r2SCAN meta-GGA gives an a-SiO2/largely crystalline HfO2 stack with a dipole layer of GaO_x (remark: a learned potential made the glass) a Vth change of 0.137 V, an extra thickness of 2.053 angstrom and an energy difference ΔE per cation relative to the parent oxide crystal of 0.316 eV. r2SCAN meta-GGA gives the amorphous-SiO2/mostly crystalline HfO2 interface with an oxide layer of Ga and Sr in a 50:50 ratio (remark: a learned potential made the glass) a Vth change of -0.615 V, an extra thickness of 2.273 angstrom and an energy difference ΔE per cation relative to the parent oxide crystal of -0.529 eV.